Calculated properties

[TPSS] MgCuO2 (space group Pm): magnetic moment = 0.20 μB/atom
[GGA-PBE] RuIrCo (space group P3m1): magnetic moment = 0.00 μB/atom
[r²SCAN] KCrP2O7 (space group C2): magnetic moment = 0.27 μB/atom
[revPBE] Y2FeAlO6 (space group Fm-3m), at 20 GPa: magnetic moment = 0.10 μB/atom
[LDA] TiVO4 (space group P21/c), -1% biaxial strain in the (001) plane: magnetic moment = 0.17 μB/atom
[AM05] HfVCSi (space group R3m): magnetic moment = 0.10 μB/atom
[WC] Fe5NiO8 (space group F-43m): magnetic moment = 0.75 μB/atom
[GGA-PBE] L12 Ni3Fe: magnetic moment = 1.20 μB/atom [experimental value: saturation moment per atom = 1.22 μB (single crystal, 300 K, atomically ordered, volume magnetization)]
[r²SCAN] CdVF5 (space group Cmcm): magnetic moment = 0.29 μB/atom
[GGA-PBE] CeAu4Si2 (space group Cmmm), +3% biaxial strain in the (100) plane: magnetic moment = 0.11 μB/atom
[GGA-PBEsol] MnFeNi6 (space group P4/mmm), at 5 GPa: magnetic moment = 1.18 μB/atom
[AM05] CuIn2SnO6 (space group P-6m2), at 20 GPa: magnetic moment = 0.09 μB/atom
[HSE06] LaFe3B4O12 (space group R32) (remark: not the ground state): magnetic moment = 0.75 μB/atom
[GGA-PBEsol] LaFeO3 (lanthanum ferrite) (space group Pm-3m): magnetic moment = 0.54 μB/atom [experimental value: LaFeO3 (orthorhombic perovskite, Pnma): saturation moment per atom = 0.0088 μB (single crystal, in a saturating field, weak ferromagnetic moment of canted antiferromagnet)]
[GGA-PBEsol] NbCoAl2 (space group P4/mmm), +0.75% shear strain between [110] and [001]: magnetic moment = 0.11 μB/atom
[r²SCAN] CoSO4 (space group Cmcm), spins ferromagnetic: magnetic moment = 0.50 μB/atom